Calculated properties

1. tetragonal BaMg4Ga2Si (space group P4/mmm): HSE06 (remark: without LO-TO splitting) highest optical phonon frequency at Γ 284 cm^-1
2. tetragonal MgAg2SnTe4 (space group I-42m): PBEsol (remark: without LO-TO splitting) highest optical phonon frequency at Γ 246 cm^-1
3. hexagonal ordered W0.5Mo0.5S2 (space group P-6m2), uniaxially strained by -2% along [11-20]: rev-vdW-DF2 (remark: without LO-TO splitting) highest optical phonon frequency at Γ 463 cm^-1
4. Ta4SiC2Sb (space group P-6m2): PBEsol (remark: without LO-TO splitting) highest optical phonon frequency at Γ 639 cm^-1
5. trigonal InGa5P6 (space group P3m1): MACE-MPA-0+D3(BJ) (machine-learned potential) (remark: without LO-TO splitting) highest optical phonon frequency at Γ 374 cm^-1
6. monoclinic PbSnTeSe (space group P21/m), shear strain of +1.2% between the [100] and [010] directions: PET-OMat-S (machine-learned potential) (remark: without LO-TO splitting) highest optical phonon frequency at Γ 119 cm^-1
7. RuCuAl (space group P4/nmm): PET-MAD-S 1.6 (machine-learned potential) (remark: without LO-TO splitting) highest optical phonon frequency at Γ 325 cm^-1
8. cubic NiAlGe (space group F-43m), at a pressure of 12 GPa: PET-OMAD-S (machine-learned potential) (remark: without LO-TO splitting) highest optical phonon frequency at Γ 342 cm^-1
9. tetragonal MgInAlTe4 (space group I-4), uniaxial ε_[100] = +2%, ε_⊥ = 0: r2SCAN (remark: without LO-TO splitting) highest optical phonon frequency at Γ 313 cm^-1
10. tetragonal BaCdIn3 (space group I-4m2): PET-MAD-S 1.6 (machine-learned potential) (remark: without LO-TO splitting) highest optical phonon frequency at Γ 159 cm^-1
11. tetragonal CaFeCoP2 (space group I-4m2), at the lattice parameters of BaFeCoP2: PBEsol (remark: without LO-TO splitting) highest optical phonon frequency at Γ 387 cm^-1
12. orthorhombic ordered MoSn1.5Si0.5 (space group Fmm2): r2SCAN (remark: without LO-TO splitting) highest optical phonon frequency at Γ 248 cm^-1
13. tetragonal SrCu2Te2 (space group I4/mmm), uniaxially strained by -2.4% along [100]: BLYP (remark: without LO-TO splitting) highest optical phonon frequency at Γ 125 cm^-1
14. LiZnPtSn (space group F-43m): PBEsol (remark: without LO-TO splitting) highest optical phonon frequency at Γ 329 cm^-1
15. tetragonal SrSn2 (space group I41/amd): vdW-DF2 (remark: without LO-TO splitting) highest optical phonon frequency at Γ 130 cm^-1
16. orthorhombic Mg2Pd2Al (space group Immm), uniaxially strained by +1.5% along [001]: PBEsol (remark: without LO-TO splitting) highest optical phonon frequency at Γ 379 cm^-1